Task: estimate the r2SCAN+rVV10 result for monoclinic C1 K1 N1 Se1 (#14).
Answer: E_f -0.41 eV/atom

Q: What does DFT-r2SCAN give for LuP3O9 (Cc)?
A: The E_f is -2.71 eV/atom.

Task: estimate the DFT-r2SCAN result for cubic Ir1 La3 Mg3 (#227).
Answer: E_f -0.39 eV/atom

Task: estimate the DFT-r2SCAN result for tetragonal Ge2 Pd2 U1 (#139).
Answer: E_f -0.60 eV/atom

Q: What does r2SCAN+rVV10 give for tetragonal Ag2 Br7 Cs2 Tl1 (#139)?
A: The E_f is -1.05 eV/atom.

Q: What does DFT-r2SCAN give for orthorhombic B3 Co1 Mo1 (#63)?
A: The E_f is -0.31 eV/atom.

Task: estimate the DFT-r2SCAN result for tetragonal Ca1 Mg6 Si2 (#123).
Answer: E_f -0.17 eV/atom

Q: What does r2SCAN+U give for trigonal Ba2 Mn1 O6 Pt1 (#164)?
A: The E_f is -2.17 eV/atom.

Task: estimate the DFT-r2SCAN result for orthorhombic Al6 Fe6 Hf1 (#71).
Answer: E_f -0.33 eV/atom

Q: What does DFT-r2SCAN give for monoclinic Ca3 Ge4 Pt2 (#12)?
A: The E_f is -0.84 eV/atom.

Q: What does DFT-r2SCAN give for rhombohedral O3 Tc1 Yb1 (#161)?
A: The E_f is -2.43 eV/atom.

Q: What does DFT-r2SCAN give for Y2MgPd3Ge4 (P-4m2)?
A: The E_f is -0.76 eV/atom.